{"compound": "tetragonal Ni9Rh2Cr", "space_group": "P4/mmm", "method": "PBEsol", "V/N [A^3/atom]": 11.0}